DFT results

Crystal; Space group; System; Theory; Remark; Result
diamond cubic silicon; -; point defect Ca_i, charge +1, spin 1/2, about C3v symmetry, nucleus: Ca with 10 Si at 2.55 to 2.83 Å, part of the defect and with the most spin; DD-PBE0 on HSE06 geometries; probably depends on the cell's size; "⁴³Ca quadrupolar coupling constant CQ 0.34 MHz; N↑ − N↓ in the atom's Voronoi cell 0.067 electrons"
TaOBr2⁺ → O⁺ + TaBr2 in the gas phase; -; -; ωB97M-V//ωB97X-D3(BJ); "not checked against measurements; a ground state's spin is unsure"; 0 K dissociation energy 13.28 eV
orthorhombic germanium selenide; -; point defect Sn_Se; G0W0@r2SCAN + r2SCAN+rVV10 relaxation energies; "a charge may not be stable; not converged with the cell's size; not checked against measurements"; "transition level ε(0/−) measured from the VBM 0.84 eV; transition level ε(−/2−) measured from the VBM 0.89 eV"
zincblende boron arsenide; -; point defect V_B, net spin 1 μB at charge -2 and 0 μB at charge -3; DD-r2SCAN; "the carrier changes its orbital on the way; such barriers missed their lab check, and real ones can be far lower"; "classical activation energy for electron capture at charge -2, from the CC diagram 0.09 eV; nonradiative electron capture barrier in the Marcus approximation, charge state -2 before capture 0.10 eV"
bare monoclinic-phase ZrO2 (-111) substrate; -; "F atom (in C5HF6O2; bonded to C; one of 6 alike) of reacted hexafluoroacetylacetone (enol) (split into C5HF6O2 (on Zr) and H (on O)), coverage 0.75 per nm²"; r2SCAN ΔSCF on r2SCAN+rVV10 geometries; "not checked against measurements; other products may be lower"; "F 1s core-electron binding energy (CEBE) shift referenced to an isolated Hhfac molecule (F attached to C, 1.34 Å from the adjacent heavy atom) -1.37 eV; initial-state part of the F 1s shift (relative to F bonded to C in gaseous Hhfac, 1.34 Å from its heavy neighbour) -0.04 eV; final-state (screening) part of the F 1s shift (relative to F bonded to C in gaseous Hhfac, 1.34 Å from its heavy neighbour) -1.33 eV"
reduced-density amorphous InGaZnO4 (ρ = 5.24 g cm⁻³); -; "O atom (bonded to 1 Ga and 2 Zn; 3.05 Å from the defect) at interstitial H (charge -1; as a hydroxyl; nearest metals Zn at 2.5 Å, Ga at 2.7 Å, In at 2.9 Å, Ga at 3.3 Å and Ga at 3.6 Å)"; r2SCAN; "such values missed their lab check; a learned potential made the glass; metals trap two of the electrons, and in HSE06 such forms are almost never as stable as charge +1; includes a lasting rearrangement of the glass; the sign means little, as η is near 1"; "¹⁷O C_Q 4.00 MHz; η (EFG) 0.90"
platinum dialuminide; Fm-3m, cubic; (310) surface plane; r2SCAN+rVV10//rev-vdW-DF2; not checked against measurements; surface energy 2.02 J/m^2
anatase TiO2; I41/amd; Rh on Ti's site; HSE06; "less sure for a partly filled d or f shell; the carriers may be the host's own; a charge may not be stable; the host's gap is unsure"; "transition level ε(3+/2+) measured from the VBM 0.68 eV; transition level ε(3+/2+) measured down from the CBM 3.00 eV"